DFT results

With r2SCAN+rVV10, we obtain for ZnGa2HfS6 (C2/c) a total magnetic moment per atom of 0.00 μB per atom.

Calculations on MoNbO$_{2}$ (#14) with r2SCAN yield a computed electronic band gap of 0.00 eV.

As measured, ZnO (wurtzite, P63mc) has a band gap of 3.2 eV. Calculations on zinc monoxide (#217) with HSE06 yield a computed E$_{g}$^dir of 2.99 eV.

With r2SCAN, we obtain for Nb$_{7}$Ge (#53) an atomic volume of 17.7 A^3/atom.